Calculated properties

crystal & system & theory & remark & result \\
\hline
the gas-phase reaction AlH2(NH2) → AlH(NH2) + H & - & ωB97M-V//PBE0-D3(BJ) & not checked against measurements & DH_298 (bond dissociation enthalpy) 367.1 kJ mol⁻¹; Gibbs free energy of reaction at 298 K and 1 bar 331 kJ mol⁻¹; Gibbs free energy of reaction at 500 K and 1 bar 306 kJ mol⁻¹; Gibbs free energy of reaction at 700 K and 1 bar 280 kJ mol⁻¹ \\
gas-phase reaction InMe3(NH3) → InMe3 + NH3 & - & ωB97M-V//PBE0-D3(BJ) in PySCF & this method missed its lab check & DH_298 (bond dissociation enthalpy) 61.1 kJ mol⁻¹ \\
the gas-phase reaction Fe(dmae)2 → Fe(dmae) + dmae & dmae: 2-dimethylaminoethoxo & PBE0-D3(BJ) & not checked against measurements; the functionals disagree widely; a ground state's spin is unsure & DH_298 (bond dissociation enthalpy) 429.3 kJ mol⁻¹; ΔS of reaction at T = 298 K and p = 1 bar 213 J/(mol K) \\
gas-phase reaction Y(tBu)3 → Y(tBu)2 + tBu & - & PBE0-D3(BJ) & not checked against measurements & DH_298 (bond dissociation enthalpy) 223.5 kJ mol⁻¹; ΔS of reaction at T = 298 K and p = 1 bar 200 J/(mol K) \\
the gas-phase reaction SiCl(OMe)3 → SiCl(OMe)2 + OMe & - & CCSD(T)//PBE0-D3(BJ) & not checked against measurements & DH_298 (bond dissociation enthalpy) 518.6 kJ mol⁻¹ \\
the gas-phase reaction Ti(NEtMe)4 → Ti(NEtMe)3 + NEtMe & - & ωB97M(2)//PBE0-D3(BJ) & not checked against measurements & DH_298 (bond dissociation enthalpy) 341.8 kJ mol⁻¹ \\
gas-phase reaction ScCl2 → ScCl + Cl & - & PBE0-D3(BJ) & not checked against measurements; a ground state's spin is unsure & DH_298 (bond dissociation enthalpy) 496.9 kJ mol⁻¹; ΔS of reaction at T = 298 K and p = 1 bar 100 J/(mol K) \\
the gas-phase reaction BMe(NMe2)2 → B(NMe2)2 + Me & - & CCSD(T)//PBE0-D3(BJ) & not checked against measurements & DH_298 (bond dissociation enthalpy) 416.7 kJ mol⁻¹ \\